First-principles data

hexagonal Co<sub>3</sub>Mn<sub>2</sub>Si (P6<sub>3</sub>/mmc) by HSE12s => net spin moment 2.42 μB/atom
tetragonal Pt<sub>3</sub>ReY<sub>2</sub>Si<sub>4</sub> (P-4m2) by hybrid DFT (HSE06) => D(E) averaged from about 0.2 eV below to about 0.2 eV above E<sub>F</sub> 0.268 states/eV per atom, isotropic shear modulus μ (Hill approximation) 74.13 GPa, Young's modulus E in the Hill approximation 195.1 GPa, elastic stiffness constant C<sub>11</sub> 287.3 GPa, elastic stiffness constant C<sub>12</sub> 114.0 GPa, elastic stiffness constant C<sub>13</sub> 132.2 GPa
Ge2SeTe (Cm) by EV93 (remark: doubtful) => average electron effective mass 0.22 m₀
MgSn2CdTe4 (P2/m) by WC => E<sub>form</sub> -0.42 eV per atom
tetragonal Al<sub>5</sub>Ir<sub>2</sub>Co<sub>2</sub>Rh (P4/mmm), on the lattice of RhCo2Ni2Al5 by DFT (r2SCAN) => net spin moment 0.07 μB/atom
tetragonal NiCoCaSi<sub>2</sub> (I-4) by DFT-PBEsol => net spin moment 0.02 μB/atom
orthorhombic SnCdTlKS<sub>4</sub> (I222) by OFR2 (remark: doubtful) => average electron effective mass 0.63 m₀
monoclinic GaAuNa<sub>2</sub>F<sub>6</sub> (C2/m) by DFT-PBEsol => average electron effective mass 0.83 m₀